Calculated properties

[r2SCAN+SOC] Al5Ag3 [P2/m], neutral aluminum vacancy (V_Al) (next to 3 Ag and 9 Al), silver-rich, 32 atoms/cell (remark: doubtful: it includes the strain energy of another functional's geometry): formation energy = 0.8 eV
[HSE] GaIn6Sb7 [P1], neutral antimony vacancy (V_Sb) (site 1 of 7), 28-atom simulation cell, with respect to the elemental phases (remark: doubtful: it includes the strain energy of another functional's geometry): formation energy = 2.8 eV
[r2SCAN+SOC] ordered HfZr0.5Ti0.5N [Amm2], neutral antisite hafnium on the zirconium sublattice (Hf_Zr), 24-atom simulation cell, with respect to the elemental phases (remark: doubtful: it includes the strain energy of another functional's geometry): formation energy = 0.0 eV
[LDA] Al4GaB3P8 [Cm], neutral phosphorus vacancy (V_P) (site 1 of 6), 32-atom simulation cell, with respect to the elemental phases (remark: doubtful: it includes the strain energy of another functional's geometry): formation energy = 2.4 eV
[r²SCAN] WBe12 [I4/mmm], neutral tungsten vacancy (V_W), beryllium-rich, 52 atoms/cell: formation energy = 1.7 eV
[r²SCAN] Cu10MgSr [Pmmm], neutral copper vacancy (V_Cu) (site 4 of 5), 24-atom simulation cell, with respect to the elemental phases: formation energy = 0.6 eV
[HSE] ordered W0.875Mo0.125 [R-3m], neutral antisite molybdenum on the tungsten sublattice (Mo_W) (site 1 of 3), tungsten-rich, 32 atoms/cell (remark: doubtful: it includes the strain energy of another functional's geometry): formation energy = 0.0 eV
[GGA-PBEsol] Sn2CdBeAs4 [I-42m], neutral tin vacancy (V_Sn), 32-atom simulation cell, with respect to the elemental phases: formation energy = 3.5 eV
[rev-vdW-DF2] Ir3HfB4 [P6_3/m], neutral antisite iridium on the hafnium sublattice (Ir_Hf), 32-atom simulation cell, with respect to the elemental phases (remark: doubtful: it includes the strain energy of another functional's geometry): formation energy = 4.5 eV
[LDA] CrLiBr4, neutral antisite chromium on the lithium sublattice (Cr_Li) in a sheet, 36-atom simulation cell, with respect to the elemental phases (remark: doubtful: it includes the strain energy of another functional's geometry): formation energy = 2.7 eV
[WC] Sc4SeS2 [R-3m], neutral Sc vacancy (3-fold site), 28-atom cell, from the pure elements (remark: doubtful: it includes the strain energy of another functional's geometry): formation energy = 2.4 eV
[OFR2] InPt2Mg [I4/mmm], neutral magnesium vacancy (V_Mg), 32-atom simulation cell, with respect to the elemental phases (remark: doubtful: it includes the strain energy of another functional's geometry): formation energy = 1.8 eV
[r2SCAN+SOC] Nb2Zr4HfN7 [Cm], neutral nitrogen vacancy (V_N) (site 4 of 7), 42-atom simulation cell, with respect to the elemental phases (remark: doubtful: it includes the strain energy of another functional's geometry): formation energy = 2.4 eV
[MS1] Ga8N7P [Cm], neutral gallium vacancy (V_Ga) (site 3 of 6), 32-atom simulation cell, with respect to the elemental phases (remark: doubtful: it includes the strain energy of another functional's geometry): formation energy = 3.5 eV
[BEEF-vdW] InZr4GeN2 [P-6m2], neutral nitrogen self-interstitial (N_i), 32-atom simulation cell, with respect to the elemental phases (remark: doubtful: it includes the strain energy of another functional's geometry): formation energy = 0.5 eV
[BEEF-vdW] Pd4RhSc5 [P4/mmm], neutral palladium vacancy (V_Pd) (8-fold site), 40-atom simulation cell, with respect to the elemental phases (remark: doubtful: it includes the strain energy of another functional's geometry): formation energy = 2.2 eV
[GGA-PBEsol] PbLaSbO6 [P312], neutral copper at an interstitial site (Cu_i), 27-atom simulation cell, with respect to the elemental phases: formation energy = 1.4 eV
[r²SCAN] RuV2Ta [F-43m], neutral vanadium vacancy (Vac_V) (next to 4 Ru and 4 V), 32-atom simulation cell, with respect to the elemental phases: formation energy = 4.0 eV
[HSE] PdTa5 [P4/mmm], neutral helium at an interstitial site (He_i), 24-atom simulation cell, with respect to the elemental phases (remark: doubtful: it includes the strain energy of another functional's geometry): formation energy = 3.3 eV
[LDA] Mn2CrC [Cmcm], neutral oxygen at an interstitial site (O_i), 24-atom simulation cell, with respect to the elemental phases (remark: doubtful: it includes the strain energy of another functional's geometry): formation energy = -1.1 eV
[r2SCAN+SOC] ordered SnS0.5Se0.5Te [C2/m], neutral antisite selenium on the tin sublattice (Se_Sn) (next to 2 S, 2 Se and 2 Te), 36-atom simulation cell, with respect to the elemental phases (remark: doubtful: it includes the strain energy of another functional's geometry): formation energy = 1.9 eV
[HSE] AgPt9Y2 [P4/mmm], neutral antisite yttrium on the platinum sublattice (Y_Pt) (site 4 of 4), 24-atom simulation cell, with respect to the elemental phases (remark: doubtful: it includes the strain energy of another functional's geometry): formation energy = -2.1 eV
[HSE] In3Ti9O2 [P-3m1], neutral antisite indium on the titanium sublattice (In_Ti) (13-fold site), 28-atom simulation cell, with respect to the elemental phases (remark: doubtful: it includes the strain energy of another functional's geometry): formation energy = 1.1 eV
[optPBE-vdW] Hf3Ti2W3C4 [P3m1], neutral W vacancy (site 3 of 3), 48-atom cell, from the pure elements (remark: doubtful: it includes the strain energy of another functional's geometry): formation energy = 1.6 eV